Crystal & lab value & Functional & Remark & Result \\
\hline
I-42d AgAlS2(101) on I-42m Cu2CdGeSe4(001) & - & r2SCAN+rVV10 with HSE06 band edges & - & valence offset (film less substrate) -0.90 eV; conduction offset (film less substrate) 1.46 eV \\
AlInAs$_{2}$(112) [zincblende (110)]/Bi$_{4}$Si$_{3}$O$_{12}$(110) & - & r2SCAN+rVV10 with HSE06 band edges & - & valence offset (film less substrate) 2.24 eV \\
GaAs(110)/AlGaAs$_{2}$(100) [zincblende (110)], coincidence cell 3 & the interface of GaAs with Al0.5Ga0.5As: valence band offset 0.21 eV (in size, optical) & r2SCAN+rVV10 with dielectric-dependent hybrid r2SCAN band edges & this method missed its lab check & valence offset (film less substrate) 0.30 eV; conduction offset (film less substrate) -0.21 eV \\
WSe$_{2}$(0001)/hexagonal CuI(0001)A & - & r2SCAN+rVV10 with HSE06 band edges & - & valence offset (film less substrate) -0.19 eV; conduction offset (film less substrate) -1.37 eV \\
SiGe(110)/NaO(10-10) & - & r2SCAN+rVV10 with HSE06 band edges & - & valence offset (film less substrate) 2.41 eV; conduction offset (film less substrate) -0.56 eV \\
GeS(001)/Si(100) & - & r2SCAN+rVV10 with HSE06 band edges & - & valence offset (film less substrate) 0.19 eV; conduction offset (film less substrate) 0.76 eV \\
InGaSb$_{2}$(112) [zincblende (110)]/t-HfO$_{2}$(100) & - & r2SCAN+rVV10 with HSE06 band edges & - & valence offset (film less substrate) 4.04 eV; conduction offset (film less substrate) -2.15 eV \\
NaMgF$_{3}$(001)/GaP(110) & - & r2SCAN+rVV10 with HSE06 band edges & - & valence offset (film less substrate) -6.10 eV; conduction offset (film less substrate) 1.29 eV \\